{"compound": "hexagonal NaLi2F3", "space_group": "P-62m", "method": "r2SCAN+rVV10", "net magnetic moment [μB per atom]": 0.00}
{"compound": "monoclinic Cu2InCrS4", "space_group": "Cm", "method": "r2SCAN meta-GGA", "net magnetic moment [μB per atom]": 0.00}
{"compound": "Zn2Si2As3P", "space_group": "Fmm2", "method": "r2SCAN+D4", "net magnetic moment [μB per atom]": 0.00}
{"compound": "orthorhombic Rb3Zn3H2F7", "space_group": "Pmmm", "method": "r2SCAN+rVV10", "net magnetic moment [μB per atom]": 0.00}
{"compound": "monoclinic GeF3", "space_group": "P21", "method": "r2SCAN meta-GGA", "net magnetic moment [μB per atom]": 0.00}
{"compound": "hexagonal NaCaPt2P2", "space_group": "P-6m2", "method": "r2SCAN+rVV10", "net magnetic moment [μB per atom]": 0.00}
{"compound": "orthorhombic GdRuAl", "space_group": "Cmcm", "method": "r2SCAN meta-GGA", "net magnetic moment [μB per atom]": 2.25}
{"compound": "tetragonal ThP2S6", "space_group": "P42/m", "method": "r2SCAN+rVV10", "net magnetic moment [μB per atom]": 0.00}
{"compound": "Hf6Be15B8", "space_group": "Fm-3m", "method": "r2SCAN meta-GGA", "net magnetic moment [μB per atom]": 0.00}
{"compound": "BaTl4", "space_group": "C2/m", "method": "r2SCAN meta-GGA", "net magnetic moment [μB per atom]": 0.00}
{"compound": "tetragonal CaCuGe", "space_group": "P4/nmm", "method": "r2SCAN+rVV10", "net magnetic moment [μB per atom]": 0.00}
{"compound": "hexagonal LaCdZn", "space_group": "P-6m2", "method": "DFT (PBEsol)", "net magnetic moment [μB per atom]": 0.00}